Computed values

PET-OMat-S (machine-learned potential) predicts that a neutral vacant zirconium site (site 2 of 3) in N7 Nb4 Zr3 [Cm] (42-atom supercell, referenced to the pure elements) has an E$_{f}$ of 2.45 eV.

sX-LDA predicts that La2 Lu1 O6 Sc1 [P3m1] has a theoretical VBM–CBM gap of 5.07 eV.

MACE-MPA-0+D3(BJ) (machine-learned potential) gives Ba1 Br5 P1 Sr3 [Imm2] (remark: doubtful: the cell and its end members may not have kept one structure) an excess enthalpy over a mechanical mixture of C2/m Sr$_{4}$PBr$_{5}$ and C2/m Ba$_{4}$PBr$_{5}$ of -12.07 meV/atom.

r²SCAN+D3(BJ) gives TaMo2WSe8 [Pmm2] a mean separation ⟨d⟩ between molybdenum and its 6 closest neighbors of 2.538 Å.

r²SCAN+D3(BJ) gives Br6 Cu1 Ru1 [C2/m] an average layer-to-layer distance of 5.456 Å.

r2SCAN gives antimony replacing hafnium (next to 6 S) in a sheet of Hf2 S5 Se1 Ti1 (with 25% antimony) (remark: doubtful) a cell spin magnetic moment of 0.333 Bohr magnetons and a largest local magnetic moment (spin contribution) of 0.060 Bohr magnetons.

rev-vdW-DF2 gives HfSe5 [Cmcm] a formation energy of -0.67 eV per atom.

r2SCAN gives a neutral Sc-on-Y antisite in YSc2AlN4 [R-3m] (32-atom cell, from the pure elements) an E$_{f}$ of -0.81 eV.

BEEF-vdW predicts that C2 Pb1 Sn1 Ti4 [P2/m] has a density of states N(E) averaged over approximately E$_{F}$ ± 0.4 eV of 0.661 states/eV per atom and an excess enthalpy over a mechanical mixture of R$\bar{3}$m Ti$_{2}$CSn and R$\bar{3}$m Ti$_{2}$CPb of 3.990 meV/atom.

r²SCANh gives inverse spinel Mg$_{2}$TiO$_{4}$ [Imma] a theoretical width of the largest electronic gap close to E$_{F}$ of 3.992 eV and a theoretical electronic gap between occupied and empty levels of 3.992 eV.

r2SCAN predicts that Hf substituting for Mn in MnAl [P4/mmm] (1 in 16) has a density of states N(E) averaged over approximately E$_{F}$ ± 0.4 eV of 0.514 states/eV per atom, a spin polarization near the Fermi level of -40.04 %, a cell spin magnetic moment of 39.25 Bohr magnetons and a largest local magnetic moment (spin contribution) of 2.970 Bohr magnetons.

PET-MAD-S 1.6+D3(BJ) (machine-learned potential) predicts that Br7 I1 Li2 Y2 [Cm] has a Hill-averaged shear modulus G$_{H}$ of 8.51 GPa, a Young's modulus (Voigt–Reuss–Hill average) of 21.33 GPa, a highest Γ-point phonon frequency of the simulation cell of 284.0 1/cm, an excess enthalpy over a mechanical mixture of P2/m LiYI$_{4}$ and P2/m LiYBr$_{4}$ of 3.398 meV/atom and a VRH Poisson's ratio of 0.253.

PBEsol predicts that selenium replacing sulfur (site 2 of 2) in a sheet of Mo1 S4 Te4 W3 (sublattice concentration 1/12) has an electron affinity (EA) of 3.72 eV.

rev-vdW-DF2 predicts that Cl2 N3 S1 Se1 V1 [P$\bar{1}$] (remark: doubtful) has a CBM effective mass of 3.91 mₑ.

HSE06 predicts that rhenium replacing silver in L1₂-ordered Pt$_{3}$Ag (sublattice concentration 1/8) has a density of states N(E) averaged over approximately E$_{F}$ ± 0.4 eV of 0.703 states/eV per atom.

HISS+SOC gives a slab model of the (110) surface of Au4 Si1 (roughly 8 Å in thickness, outermost Au sites occupied by Cu) a theoretical VBM–CBM gap of 0.15 eV.

HSE06 gives a (100)-oriented Cu1 Eu1 Ga3 surface [I4mm] (8.4 Å slab) (remark: not the ground state; doubtful) a density of states N(E) averaged over approximately E$_{F}$ ± 0.2 eV of 0.448 states/eV per atom and a spin polarization near the Fermi level of 21.48 %.

optB88-vdW predicts that Nb1 Pd14 Zn1 [P4/mmm] has a density of states N(E) averaged over approximately E$_{F}$ ± 0.4 eV of 1.006 states/eV per atom.

TASK gives a (001)-oriented Bi1 Ir1 Te1 surface [P2$_{1}$3] (13.0 Å slab) an ionization potential (IP) of 4.52 eV.

r2SCAN gives a neutral K vacancy (site 2 of 2) in K2NaSbO4 [I-4] (32-atom cell) a cell spin magnetic moment of 1 Bohr magnetons and a largest local magnetic moment (spin contribution) of 0.079 Bohr magnetons.

r²SCAN+SOC gives tin replacing silicon in Hf2 Si1 [I4/mcm] (sublattice concentration 1/8) a density of states N(E) averaged over approximately E$_{F}$ ± 0.4 eV of 0.406 states/eV per atom.

Measurements on undoped ZnSe (zincblende, F-43m) find a band gap of 2.7 eV (298 K). N12-SX predicts that Zr substituting for Zn in zinc-blende ZnSe [F-43m] (1 in 16) has a theoretical width of the largest electronic gap close to E$_{F}$ of 2.281 eV, a theoretical electronic gap between occupied and empty levels of 0.156 eV, a cell spin magnetic moment of 1.998 Bohr magnetons and a largest local magnetic moment (spin contribution) of 1.173 Bohr magnetons.

LDA predicts that a (001)-oriented O3 Sr1 Tc1 surface [C2/m] (8.2 Å slab) (remark: doubtful: it includes the strain energy of another functional's geometry) has a surface energy σ of 1.18 J m-2.

r2SCAN predicts that Hf4 Mn1 [I4/m] has a density of states N(E) averaged over approximately E$_{F}$ ± 0.2 eV of 0.846 states/eV per atom.

rVV10 predicts that a neutral Zr-on-Ti antisite in Zr2TiS6 [P-3m1] (36-atom cell) has a theoretical width of the largest electronic gap close to E$_{F}$ of 0.357 eV and a theoretical electronic gap between occupied and empty levels of 0.357 eV.

When O4 V1 Y1 (I41/amd) is measured, the optical gap is 4.0 eV (absorption edge, approximate). SCAN+rVV10 predicts that O4 V1 Y1 [I4$_{1}$/amd] has a theoretical width of the largest electronic gap close to E$_{F}$ of 3.312 eV and a theoretical electronic gap between occupied and empty levels of 3.312 eV.

HSE06 gives nitrogen replacing oxygen (next to 2 Ir) in Ba3 Ca1 Ir2 O9 [P$\bar{3}$m1] (with 3.7% nitrogen) a density of states N(E) averaged over approximately E$_{F}$ ± 0.4 eV of 0.037 states/eV per atom, a spin polarization near the Fermi level of -95.83 %, a cell spin magnetic moment of 9 Bohr magnetons and a largest local magnetic moment (spin contribution) of 1.142 Bohr magnetons.

HSE12s gives a (110)-oriented Pt4 Rh1 V5 surface [P4/mmm] (7.6 Å slab) an E$_{vac}$ − E$_{F}$ of 4.71 eV.

r2SCAN predicts that Cu3 Ni4 [I4/mmm] has a density of states N(E) averaged over approximately E$_{F}$ ± 0.4 eV of 0.864 states/eV per atom, a spin polarization near the Fermi level of -62.01 % and a largest local magnetic moment (spin contribution) of 0.670 Bohr magnetons.

SevenNet-0 (machine-learned potential) predicts that Ag2CdGeSeTe3 [Cm] (remark: without LO-TO splitting) has a highest Γ-point phonon frequency of 217 1/cm.

HSEsol gives a (001)-oriented Ca1 P1 Zn1 surface [C2/m] (12.5 Å slab) an ionization potential (IP) of 3.13 eV.

HSEsol gives a (10$\bar{1}$0)-oriented Al3 Pd4 Zr1 surface [R$\bar{3}$m] (6.3 Å slab) (remark: doubtful: it includes the strain energy of another functional's geometry) a surface energy σ of 1.82 J m-2.